Simulation summary

compound & system & theory & remark & initial-state ΔBE(O 1s) vs. the O mean in the defect-free film [eV] & O 1s BE shift (initial state only, same atom, defective minus pristine) [eV] \\
\hline
amorphous form of InGaZnO$_{4}$ & O atom (bonded to 2 In and 2 Ga; 3.16 Å from the defect) at an O vacancy holding one H (charge -1; as H on metal; the missing O was bonded to 1 In, 1 Ga and 2 Zn; nearest metals Ga at 1.7 Å, Zn at 2.0 Å, Zn at 2.4 Å, In at 3.1 Å and Ga at 3.2 Å) & DFT (r2SCAN) & not checked against measurements; a learned potential made the glass; it may ionize in a larger cell; metals trap two of the electrons, and in HSE06 such forms are almost never as stable as charge +1; without the cell's charged background, about 0.2 eV higher per unit of positive charge; with the core hole its sign may differ & -0.17 & 0.00 \\